Calculated properties

KTi3Mo10S26 (P-6) | r2SCAN meta-GGA | V/N: 24.9 Å3/atom
In2SeS2 (Pbcn) | DFT (PBEsol) | V/N: 22.3 Å3/atom
Rh$_{2}$ZrSn (I4/mmm) | r2SCAN meta-GGA | V/N: 16.9 Å3/atom
RhPtSe2IF (No. 2) | rev-vdW-DF2 | V/N: 24.4 Å3/atom